{"compound": "Ni3Pa", "space_group": "P6_3/mmc", "system": "(10-10) surface, non-spin-polarized", "method": "r²SCAN", "surface energy per unit area [J/m²]": 1.7}
{"compound": "CdI2-type rhodium ditelluride", "method": "optB86b-vdW", "net spin moment [μB/atom]": 0.0}
{"compound": "CuPtO2", "space_group": "Pmna", "system": "(111) surface", "method": "r²SCAN+rVV10", "ionisation energy [eV]": 5.6}
{"compound": "Y3CaO2N2", "space_group": "I4/mmm", "method": "r²SCAN", "enthalpy of formation [eV per atom]": -2.6}
{"compound": "GaGeO3", "space_group": "P-31m", "method": "r²SCAN", "shear modulus of elasticity [GPa]": 63, "Young modulus [GPa]": 165}
{"compound": "BaTeF", "space_group": "P2_1/c", "method": "r²SCAN", "enthalpy of formation [eV per atom]": -2.7}
{"compound": "tetragonal TlInTe2", "space_group": "I4/mcm", "system": "temperature: 300", "method": "Boltzmann equation in the hybrid HSE06", "average phonon linewidth as a percentage of frequency at 300 K from a BTE calculation at the HSE06 level [%]": 17.24}
{"compound": "Al2Be3Y3Si", "space_group": "P-62m", "method": "r²SCAN", "enthalpy of formation [eV per atom]": -0.4}